Ir$_4$WMo$_3$Zr$_4$Hf$_4$ [P-43m] / PBEsol / density of states within about 0.4 eV of the Fermi level 0.766 states/eV per atom / energy of mixing from HfZrMoIr and HfZrWIr in the F-43m structure 0.214 meV/atom
Nb$_2$Ti$_3$C$_2$N$_3$ [I4/mmm] / HSE12s / computed band gap 0.00 eV
NiAgCu2Al6 [P3m1], (11-20) surface, 4.1 Å film / r2SCAN / mean distance to the nearest neighbour 2.471 Å / distance between the film's outermost nuclei 2.602 Å / shortest distance between two atoms 2.396 Å
Pd$_2$Ca$_2$Si [Fdd2], neutral antisite Pd on the Ca sublattice, cell size N$_{atoms}$ = 30 / r2SCAN / mean outward shift of the defect site's first shell of neighbours -0.071 Å / largest shift of a host atom 0.262 Å